First-principles data

Arsenic incorporated on the silicon sublattice (As_Si) (next to 3 Ge, 5 Mo and 2 Si) in Mo₃GeSi₅ (space group Fmm2) (1 in every 15 substituted) was studied in GGA-PBEsol, where its substitution energy equals 0.97 eV.
Within GGA-PBE, a neutral missing aluminum atom (v_Al) (site 2 of 3) in Al₃InO₆ (space group R3) (periodic cell with 40 atoms) is found to have a mean outward shift of the defect site's first shell of neighbours of 0.207 Å and a largest shift of a host atom of 0.295 Å.
The (010) surface of Al₄WTi (space group Amm2) (5.8 Å thick film) was studied in r2SCAN+SOC, where its density of states within about 0.2 eV of the Fermi level equals 0.734 states/eV per atom.
The (101̄0) surface of 2H-SiGe (d_slab = 6.8 Å, hydrogen termination) was studied in GGA-PBEsol, where its electron affinity equals 3.54 eV.
A neutral Ge vacancy (4-fold site) in Ge3Si3N8 (space group R-3m) (28-atom cell) was studied in PBE+D3(BJ) (remark: doubtful), where its net spin moment of the cell equals 0.105 μB and its largest spin moment on one atom equals 0.024 μB.
Within PBE+D3(BJ), the (112̄0) surface of MgHgSeTe (space group R3m) (13.5 Å thick film) is found to have an electron affinity of 3.94 eV.
In substituting for Al (next to 5 Al and 6 Cu) in η2-AlCu (space group C2/m) (1 in 15) was studied in GGA-PBE, where its density of states within about 0.4 eV of the Fermi level equals 0.204 states/eV per atom.
NiFe₃Si₂ (space group Amm2) was studied in PET-OMat-S (machine-learned potential), where its formation energy equals -0.28 eV per atom.
The (001) surface of rock salt CdSe (14.3 Å thick film) was studied in GGA-PBE, where its surface energy equals 0.22 J/m².
The (100) surface of MgSiO₃ (space group C2/m) (6.2 Å thick film) was studied in DFT-LDA, where its ionization potential equals 8.21 eV.
Sc3In2GaN6 (space group C2/m) was studied in GGA-PBE, where its volume equals 11.8 Å³ per atom.
The (11-20) surface of NiAs-type CrTe (space group P63/mmc) (6.0 Å film) was studied in GGA-PBEsol, where its mean distance to the nearest neighbour equals 2.695 Å, its distance between the film's outermost nuclei equals 4.164 Å and its shortest distance between two atoms equals 2.680 Å.
A (001) thin film of PbS (~12 Å thick, outermost Pb replaced by Sn) was studied in HSE06@PBE, where its electron affinity equals 3.35 eV.
Neutral nickel on the iron site (Ni_Fe) in FeNi (space group P6̄m2) (periodic cell with 36 atoms) was studied in GGA-PBEsol, where its density of states within about 0.4 eV of the Fermi level equals 1.040 states/eV per atom, its spin polarisation near the Fermi level equals -37.38 % and its largest spin moment on one atom equals 2.469 μB.
The (101) surface of Co₂SrP₂ (space group I4/mmm) (7.1 Å thick film) was studied in r2SCAN meta-GGA, where its density of states within about 0.2 eV of the Fermi level equals 0.484 states/eV per atom and its largest spin moment on one atom equals 0.011 μB.
SnGaCu₆ (space group P6̄m2) was studied in r2SCAN meta-GGA, where its density of states within about 0.4 eV of the Fermi level equals 0.271 states/eV per atom.
Within HSE06 hybrid DFT, a 2D slab of As₄Se₅S (remark: doubtful: it includes the strain energy of another functional's geometry) is found to have an energy of mixing from As2S3 and As2Se3 as such sheets of 4.514 meV/atom.
Within GGA-PBE, CrTi₂Si₆ (space group C222) is found to have a volume of 13.4 Å³ per atom.
Within PET-OMat-S (machine-learned potential), Co₂ZnS₄ (space group Fd3̄m) is found to have a volume of 16.0 Å³ per atom.
The (112̄0) surface of WSiC₂ (space group R3m) (4.7 Å thick film) was studied in GGA-PBE, where its computed band gap equals 0.00 eV.
A neutral missing iron atom (v_Fe) (site 3 of 3) in RuFe₇ (space group P6̄m2) (periodic cell with 24 atoms) was studied in r2SCAN meta-GGA, where its spin polarisation near the Fermi level equals -12.62 %, its net spin moment of the cell equals 49.09 μB and its largest spin moment on one atom equals 2.944 μB.
Zn₃Cd₂MgO₆ (space group C2) was studied in MACE-MPA-0 (machine-learned potential), where its volume equals 13.8 Å³ per atom.
Within GGA-PBEsol, carbon incorporated on the nitrogen sublattice (C_N) (site 4 of 4) in Zr₃Hf₃N₄O₆ (space group Cm) (1 in every 8 substituted) (remark: doubtful: it includes the strain energy of another functional's geometry) is found to have a substitution energy of 4.73 eV.
Within PBE0@PBE, the (100) surface of SnGeO4 (space group P-421m) (9.2 Å film) is found to have an ionization potential of 9.76 eV.